DFT results

Calculations on ScGe2SbTe5 (space group P3m1) (-0.8% uniaxial strain along [1-100]) with rev-vdW-DF2 yield an E_strained − E_unstrained of 0.383 meV/atom and a σ_uniaxial (tensile > 0) of -0.508 GPa. Calculations on Bi₂Pb₂Se₅ (space group P3̄m1, no. 164) (ε_biax = +1% in the (0001) plane) with GFN1-xTB (tight binding) yield an E_strained − E_unstrained of 1.315 meV/atom and an avg. in-plane stress (+ = tension) of 0.807 GPa. With PET-OMAD-S (machine-learned potential), we obtain for kesterite Cu2ZnSnSe4 (space group I-4) (-3% uniaxial strain along [001]) an E_strained − E_unstrained of 2.345 meV/atom and a σ_uniaxial (tensile > 0) of -1.056 GPa. With non-SCC DFTB (tight binding), we obtain for SiO2 (space group P6422) (+1.5% uniaxial strain along [1-100], other dimensions held) an E_strained − E_unstrained of 1.898 meV/atom and a σ_uniaxial (tensile > 0) of 3.117 GPa. Calculations on ordered PtCoGe₀.₅Si₁.₅ (space group Pm, no. 6) (+2.4% biaxial strain in (001), no Poisson relaxation) with DFT (PBEsol) (remark: doubtful) yield an E_strained − E_unstrained of 20.81 meV/atom. With GFN1-xTB (tight binding), we obtain for ordered Sn₀.₃₇₅Si₀.₁₂₅Ge₀.₅ (space group P4̄3m, no. 215) (+2.4% biaxial strain in (001), no Poisson relaxation) an E_strained − E_unstrained of 13.65 meV/atom and an avg. in-plane stress (+ = tension) of 3.207 GPa. With PET-MAD-S 1.6 (machine-learned potential), we obtain for GeSi2O6 (space group C2) (-2% uniaxial strain along [100]) an E_strained − E_unstrained of 1.050 meV/atom and a σ_uniaxial (tensile > 0) of -1.294 GPa. With PET-OMat-S (machine-learned potential), we obtain for Ba₂O₆PbZr (space group P4/mmm, no. 123) (ε_biax = -0.5% in the (110) plane) an E_strained − E_unstrained of 0.660 meV/atom and an avg. in-plane stress (+ = tension) of -1.347 GPa.